r²SCAN+D3(BJ)-ATM+SOC run on ZrTi3V2C6 [C2/m], (100) surface, 13.7 Å film (remark: doubtful: it includes the strain energy of another functional's geometry) finished: E_surf = 3.84 J/m2
PET-OMat-S (machine-learned potential) run on PtPS(001) surface [P2_13, no. 198], 11.6 Å film finished: E_surf = 0.22 J/m2
DFT (r2SCAN) run on CuAgMg4(100) surface [I422, no. 97], 16.2 Å film finished: E_surf = 1.07 J/m2
SevenNet-l3i5 (machine-learned potential) run on Fe3Al2B2 [Cmmm], (110) surface, 5.7 Å film finished: E_surf = 2.75 J/m2